crystal  space group  case  functional  average nearest-neighbor outward relaxation at the defect site [Å]  maximum change in position of a host atom [Å]
ZrPtSi2  Pmma  neutral vacancy on the Zr sublattice (VZr), cell size N_atoms = 32  DFT-LDA  -0.210  0.537
NbGe2  P3212  neutral vacancy on the Ge sublattice (VGe), cell size N_atoms = 27  DFT (PBEsol)  -0.032  0.168
GaAlN2  P3m1  neutral Al antisite on the Ga site (AlGa) (site 2 of 2), cell size N_atoms = 32  DFT (PBE)  -0.049  0.062
CaMgO4  P21/c  neutral Ca antisite on the Mg site (CaMg), cell size N_atoms = 24  DFT (PBEsol)  0.153  0.169
PbSi4Ge5  I-4  neutral Pb antisite on the Ge site (PbGe) (next to 4 Si), cell size N_atoms = 30  DFT (PBEsol)  0.183  0.184
beta-Y2Si2O7  C2/m  neutral vacancy on the Si sublattice (VSi), cell size N_atoms = 33  DFT (PBE)  0.197  0.589
Ga5AlAs6  R3  neutral vacancy on the Al sublattice (VAl), cell size N_atoms = 48  DFT (PBE)  -0.242  0.281
Mg2Zn3O5  Cm  neutral Zn antisite on the Mg site (ZnMg) (site 1 of 2), cell size N_atoms = 30  r2SCAN meta-GGA  0.017  0.023
Hf3N4  I-43d  neutral vacancy on the Hf sublattice (VHf), cell size N_atoms = 28  r2SCAN meta-GGA  0.360  0.561
Ti2Ag  I4/mmm  neutral Ag antisite on the Ti site (AgTi), cell size N_atoms = 27  DFT (PBE)  0.014  0.049
Hg2Zn3S5  Cm  neutral vacancy on the Hg sublattice (VHg) (site 1 of 2), cell size N_atoms = 30  DFT (PBEsol)  -0.280  0.375
Cd3HgSe4  R3m  neutral Hg vacancy, 32-atom cell  DFT (PBEsol)  -0.225  0.289
NbMoTe4  P-6m2  neutral vacancy on the Te sublattice (VTe) (next to 3 Nb), cell size N_atoms = 24  rVV10  0.289  0.592
rhombohedral Al4C3  -  neutral Al antisite on the C site (AlC) (6-fold site), (0001)-oriented, in-plane biaxial strain of -1.5%, supercell size 28 atoms  DFT (PBEsol)  0.229  0.300
Al4Se3S  P3m1  neutral Se vacancy (site 1 of 3), 32-atom cell  PBE+D3(BJ)  -0.253  0.264
Y2Sc2InN5  R3m  neutral vacancy on the Sc sublattice (VSc) (site 1 of 2), cell size N_atoms = 30  r2SCAN meta-GGA  0.176  0.184